Simulation summary

| Formula | System | Method | Remark | Result |
|---|---|---|---|---|
| vacuum-separated ZrO$_2$ ($\bar{1}$11) slab containing 6 cation layers and constructed from the monoclinic structure (space group P21/c) | 2 H$_2$O per face per 44 Å² cell, with 1 Sr substituting Zr and 1 O vacancy in the same cell, dopants in the central layers | one-shot HSE06 on r²SCAN+rVV10 orbitals and geometries | not checked against measurements; sensitive to the arrangement of H; the k-mesh can miss a band edge | E$_{vac}$ − E$_{VBM}$ at the surface with the higher E$_{vac}$ 7.39 eV; ionization energy of the surface with the lower vacuum level 7.34 eV; electron affinity E$_{ea}$ of the termination with the higher vacuum energy 2.22 eV; electron affinity of the surface with the lower vacuum level 2.16 eV; theoretical energy band gap (counting any surface states) 5.2 eV |
| isolated (0001)-oriented La$_2$O$_3$ film with 6 cation layers, taken from the hexagonal P-3m1 structure | Miller-indexed on a 3.9 × 3.9 × 6.1 Å cell, 2×2 surface supercell, no adsorbates, 1 Sc replacing La per 53 Å² cell in the first subsurface cation layer | one-shot HSE06 on r²SCAN+rVV10 orbitals and geometries | not checked against measurements; the k-mesh can miss a band edge | vacuum level on the side nearer the dopants minus the valence band edge energy 6.08 eV; ionization energy I of the face farther from the dopants 5.94 eV; surface electron affinity on the side of the slab closer to the dopants 1.06 eV; electron affinity χ on the far side of the film 0.92 eV; theoretical energy band gap (counting any surface states) 5.0 eV |
| unsupported (100) nanosheet comprising 6 cationic layers of orthorhombic Pca21-HfO$_2$ | P ∥ c, bare 1×2 surface cell (51 Å²), 1 Zr_Hf in the middle of the film | one-shot HSE06 on r²SCAN+rVV10 orbitals and geometries | not checked against measurements; the k-mesh can miss a band edge | mean IE of the two faces 8.43 eV; EA (average of both surfaces) 2.90 eV; theoretical energy band gap (counting any surface states) 5.5 eV |
| free-standing rs-MgO(100) (bulk space group Fm-3m, thickness of 7 cation layers) | bare 3×3 supercell of 79 Å² with 1 Be substituting for Mg, dopants in cation layer 2 from the surface | r²SCAN+rVV10 | not checked against measurements; the k-mesh can miss a band edge | vacuum level on the side nearer the dopants minus the valence band edge energy 5.17 eV; ionization energy I of the face farther from the dopants 5.48 eV; surface electron affinity on the side of the slab closer to the dopants 1.19 eV; electron affinity χ on the far side of the film 1.50 eV; theoretical energy band gap (counting any surface states) 4.0 eV |
| freestanding (201)-oriented antipolar Pbca ZrO$_2$ thin film with a thickness of 12 cation layers | clean slab, indexed to a 10.1 × 5.3 × 5.1 Å bulk cell | one-shot HSE06 on r²SCAN+rVV10 orbitals and geometries | not checked against measurements; the k-mesh can miss a band edge | mean IE of the two faces 6.83 eV; EA (average of both surfaces) 1.58 eV; theoretical energy band gap (counting any surface states) 5.2 eV |
| unsupported (100) nanosheet comprising 6 cationic layers of orthorhombic Pca21-ZrO$_2$ | polarization along the c axis, 1×2 cell, bare, 1 Zr replaced by Sn per 51 Å² cell, dopants in the second cation layer | one-shot HSE06 on r²SCAN+rVV10 orbitals and geometries | not checked against measurements; the k-mesh can miss a band edge | vacuum level on the side nearer the dopants minus the valence band edge energy 8.35 eV; ionization energy I of the face farther from the dopants 8.16 eV; surface electron affinity on the side of the slab closer to the dopants 3.32 eV; electron affinity χ on the far side of the film 3.13 eV; theoretical energy band gap (counting any surface states) 5.0 eV |
| a free-standing (101) film of 6 cation layers cut from anatase (I41/amd) TiO2 | 2×1 cell, bare, doped with 1 Sr for Ti and 1 O vacancy per 39 Å² cell, dopants in the second cation layer | r²SCAN+rVV10 | not checked against measurements; the k-mesh can miss a band edge | vacuum level on the side nearer the dopants minus the valence band edge energy 7.98 eV; ionization energy I of the face farther from the dopants 7.71 eV; surface electron affinity on the side of the slab closer to the dopants 5.30 eV; electron affinity χ on the far side of the film 5.02 eV; theoretical energy band gap (counting any surface states) 2.7 eV |
| free-standing wurtzite (P6_3mc) AlN(0001) slab with 7 cation layers | 2×2 cell, 3 OH⁻ on the positive face and 3 H⁺ on the negative face, 1 La substituting Al per 33 Å² cell, dopants in the outermost cation layer of the negative face | r²SCAN+rVV10 | not checked against measurements; includes a lasting rearrangement of the host; sensitive to the arrangement of H; the k-mesh can miss a band edge | ionisation energy of the positively polarised face 5.37 eV; ionization energy of the negative polar surface 1.51 eV; χ (P⁺ surface) 4.88 eV; electron affinity E$_{vac}$ − E$_C$ on the side with negative bound polarization charge 1.02 eV; theoretical energy band gap (counting any surface states) 0.5 eV |